Simulation summary

## RbK₂Bi₃S₆ in #164
HSE06 hybrid DFT results
theoretical band gap: 2.12 eV

## KPt₂In in #122
HSE06 hybrid DFT results
theoretical band gap: 0.00 eV

## LiAlSiS4 in Pc
HSE06 hybrid DFT results
theoretical band gap: 3.68 eV

## Al₄Rh₂O₉ in #194
HSE06 hybrid DFT results
theoretical band gap: 4.02 eV

## MgAuInS3 in R3m
HSEsol results
theoretical band gap: 2.52 eV

## Cs₂Sn₂Te₅ in #15
HSE06 hybrid DFT results
theoretical band gap: 1.65 eV

## La₂AgAuO₆ in #12
HSE06 hybrid DFT results
theoretical band gap: 1.87 eV

## Na₂Zn₄W₄SiO₁₆F₆ in #12
HSEsol results
theoretical band gap: 4.69 eV